First-principles data

| formula | system | theory | change in SiF height from 0 to 9.08 fs [Å] | change in SiF height from 0 to 19.01 fs [Å] | change in SiF height from 0 to 30.87 fs [Å] | change in SiF height from 0 to 45.36 fs [Å] | change in SiF height from 0 to 61.03 fs [Å] | change in SiF height from 0 to 80.77 fs [Å] |
|---|---|---|---|---|---|---|---|---|
| initially bare Si(100), with buckled dimers (p(2×2)), then modified (added F: 1.7 per nm²) | recoil ejection of SiF from the surface, kick along the outward normal to the group SiF as a whole, which has 3 Si-Si bonds to the surface and whose Si lies 1.51 Å below the highest atom, 1.18 nm² cell at 0 K, one trajectory after a recoil of 8.285 eV | r2SCAN molecular dynamics | 0.52 | 1.02 | 1.51 | 2.03 | 2.52 | 3.05 |